Within DFT (r2SCAN), CoNiRh4Ga2 (space group P4/mmm) is found to have a ρ × λ (worst axis) of 26.6 ×10⁻¹⁶ Ω m² and a degree of transport spin polarisation of 93 %. Within DFT (r2SCAN), YCo2NiB (space group P4/mmm) is found to have a ρ × λ (worst axis) of 60.7 ×10⁻¹⁶ Ω m². Within DFT (r2SCAN), Zr2Co3Sn2 (space group R3m) is found to have a ρ × λ (worst axis) of 30.8 ×10⁻¹⁶ Ω m². TiAl (space group Pnma) was studied in DFT (r2SCAN), where its ρ × λ (worst axis) equals 37.4 ×10⁻¹⁶ Ω m². Sc8Co2In (space group C2/m) was studied in DFT (r2SCAN), where its ρ × λ (worst axis) equals 82.3 ×10⁻¹⁶ Ω m². Within DFT (r2SCAN), Mg2HfTa3N6 (space group C2/m) is found to have a ρ × λ (worst axis) of 31.5 ×10⁻¹⁶ Ω m². CaLaPd4Al2 (space group P-6m2) was studied in DFT (r2SCAN), where its ρ × λ (worst axis) equals 17.1 ×10⁻¹⁶ Ω m². IrNb3Te6 (space group P6322) was studied in DFT (r2SCAN), where its ρ × λ (worst axis) equals 92.0 ×10⁻¹⁶ Ω m². Within DFT (r2SCAN), BaCu3As2 (space group C2/m) is found to have a ρ × λ (worst axis) of 58.0 ×10⁻¹⁶ Ω m². Within DFT (r2SCAN), ZrRhPt6 (space group P4/mmm) is found to have a ρ × λ (worst axis) of 11.2 ×10⁻¹⁶ Ω m² and a degree of transport spin polarisation of 15 %. Fe4CoNi (space group C2/m) was studied in DFT (r2SCAN), where its ρ × λ (worst axis) equals 9.67 ×10⁻¹⁶ Ω m² and its degree of transport spin polarisation equals 68 %. Au4GaSb (space group P-1) was studied in DFT (r2SCAN), where its ρ × λ (worst axis) equals 12.5 ×10⁻¹⁶ Ω m².